MgPd2Ga (space group P4/mmm, tetragonal)
functional: BLYP
remark: doubtful: it includes the strain energy of another functional's geometry
heat of formation: -0.61 eV atom⁻¹

Ba2SeF2 (space group I4/mmm, tetragonal)
functional: vdW-DF-cx
volume per atom: 23.7 Å3/atom